Calculated properties

gaseous AsEt3, name: triethylarsine by binary-encounter-Bethe (BEB) theory on Hartree-Fock orbitals with an ωB97M-V threshold (remark: not checked against measurements) => electron-impact total ionization cross section (TICS) at 70 eV 20.7 Å², electron-impact total ionization cross section (TICS) at 100 eV 19.9 Å², electron-impact total ionization cross section (TICS) at 200 eV 15.4 Å², electron-impact total ionization cross section (TICS) at 500 eV 8.89 Å², electron-impact total ionization cross section (TICS) at 1000 eV 5.35 Å²
hydroxylated (101) surface of α-cristobalite SiO2, 4.9 OH nm⁻², all single silanols, reaction O-Hf(NEtMe)(OH)2* + H2O → O-Hf(OH)3* + HNEtMe (co-reactant's ligand exchange; following O-H* + Hf(NEtMe)4 → O-Hf(NEtMe)3* + HNEtMe and then O-Hf(NEtMe)3* + H2O → O-Hf(NEtMe)2(OH)* + HNEtMe and then O-Hf(NEtMe)2(OH)* + H2O → O-Hf(NEtMe)(OH)2* + HNEtMe; the grafted Hf is bonded to one O and one OH of the surface), slab model with a 1.63 nm² lateral cell by r2SCAN+rVV10 (remark: this method missed its lab check on barriers) => activation barrier relative to the adsorbed state 0.17 eV, E_TS relative to separated reactants -0.59 eV, reverse activation barrier measured from the adsorbed final state 1.08 eV, overall activation energy, largest rise from any state to a later one, with desorption included 1.10 eV
TiN(111), with a full layer of O in the places of the next N, and H on one O in three, carrying the product of O-H* + RuO4 → O* and (RuO4·H)*, H2 adsorbed, supercell area 0.93 nm², p_gas = 10 Pa by transition-state theory on rev-vdW-DF2//r2SCAN+rVV10 (remark: not checked against measurements; a structure isn't fully relaxed; includes a rearrangement of the surface; the adsorbed molecule has a nearly broken bond; the reference surface relaxed to a lower form) => log10(equilibrium coverage) of the molecularly adsorbed species at 250 °C, as a fraction of sites and with reactions neglected -2.0
BF2-OSi(OH)3 + HF + H3O⁺ reaction in water (B-O cleavage, borosilicate glass cluster model), associative mechanism, 3 additional explicit waters, preformed etchant complex at 1 mol/L by PBE0-D3(BJ)/SMD//B3LYP-D4 (remark: this method missed its lab check; rough, as its top isn't a saddle) => Gibbs free energy barrier at 25 °C (largest rise from the reactants or any preceding minimum) 64.3 kJ/mol, lg(k/s⁻¹) per bond from Eyring theory at 25 °C and c(preassociated etchant) = 1 mol/L 1.5
Al3AuLa (No. 107), structure optimized with r2SCAN by GGA-PBEsol => average carrier speed at the Fermi level 7.42 ×10⁵ m/s
a-In–Ga–Zn–O with cation ratio In:Ga:Zn = 1:4:1, Ga atom (bonded to 5 O; to 4 O without the defect; 3.40 Å from the defect) at interstitial H (charge -1; as H on metal; nearest metals Ga at 1.6 Å, Ga at 2.5 Å, In at 2.7 Å, Ga at 2.9 Å and Ga at 3.4 Å) by r²SCAN (remark: not checked against measurements; a learned potential made the glass; usually not the lowest form at this charge; without the cell's charged background, about 0.2 eV higher per unit of positive charge; with the core hole its sign may differ) => Ga 1s binding energy shift in the initial-state approximation, relative to the Ga mean in the pristine film -0.38 eV, initial-state chemical shift of the Ga 1s XPS binding energy from the same atom's defect-free value -0.55 eV
Ru, rhenium–vacancy pair, minimum-energy geometry along the jump path by RPBE (remark: a rival form or path lies close; the same calculation in PBEsol missed its lab check) => Ω_rel -3.0 Å^3
*SiCl2F → *SiCl2 + *F on NbSi2(10-12) (Si-terminated) by harmonic transition-state theory on optB88-vdW//rev-vdW-DF2 (remark: the same calculation in rev-vdW-DF2 missed its lab check on barriers; the saddle has no imaginary mode on a rigid slab) => log10(k_1/s⁻¹), forward step, T = 200 °C 9.6, log10(k_1/s⁻¹), forward step, T = 300 °C 10.1, log10(k_1/s⁻¹), forward step, T = 400 °C 10.5, log10 of the site-normalized backward rate constant in s⁻¹ at unit coverages, 300 °C 11.3
the reaction CO* → C* + O* on Al/Sc-terminated Al3Sc(111) by harmonic transition-state theory on RPBE//rev-vdW-DF2 (remark: an adsorbed atom has sunk below the surface; no saddle, as the path falls straight to the products) => log10 of the site-normalized backward rate constant in s⁻¹ at unit coverages, 300 °C -10.8
β-N4Si3 (No. 176), pair made of silicon-site carbon and a hydrogen interstitial, charge 0, spin 1/2, about Cs symmetry, nucleus: Si with 4 N at 1.72 to 1.80 Å, 2.93 Å from the atom with the most spin, mean of 2 alike by PBEsol on HSE06 geometries (remark: this charge is never the stable one; the isotropic part lacks core polarization) => isotropic ²⁹Si hyperfine parameter A_iso -46.5 MHz, anisotropic HF interaction constant b for ²⁹Si (defined by A∥ = a + 2b) -3.09 MHz
the reaction MoO2(CH3)Cl* + H* → MoO2Cl* + CH4* on Mo(110) by optB88-vdW//rev-vdW-DF2 (remark: this method puts whole depositions too far uphill) => energy change of the surface reaction, each species adsorbed on its own 0.27 eV
pristine AlN(10-10), C atom (in CH3AlCl; bonded to 3 H and Al) of reacted AlMe2Cl (split into CH3AlCl (on Al and N) and CH3 (on Al)), 1.08 nm⁻² coverage by r2SCAN ΔSCF on r2SCAN+rVV10 geometries (remark: its lab check passed, but had no case like this; other products may be lower) => C 1s BE (vs. E_vac of the adsorbate-free surface, one-point calibration to experiment) 288.36 eV